DFT results

AlBaRhZr (F-43m) was studied in PET-OMat-S (machine-learned potential), where its atomic volume equals 21 Å3/atom. Within vdW-DF3-opt2, MgScSe2 (R-3m) (remark: without LO-TO splitting) is found to have an ω_max(Γ) of 268 cm-1. Al3N2P (P31m) was studied in vdW-DF3-opt1, where its conduction-band effective mass equals 0.25 m₀. Within BLYP, C6Ta5W (C222) (remark: doubtful: it includes the strain energy of another functional's geometry) is found to have a formation energy of -0.2 eV per atom.